First-principles data

Crystal  Symmetry  System  Theory  Change of the net moment by a vacancy [μB]
tetragonal Zr4TaN5  #139  neutral point defect Vac_N  DFT-r2SCAN  0.00
monoclinic Pb5La2S8  #12  neutral point defect Vac_S  r²SCAN+rVV10  0.00
cubic ScTiN  #216  neutral point defect Vac_N  DFT-r2SCAN  1.6
CoHfO3  R-3  neutral O vacancy  r²SCAN+U  2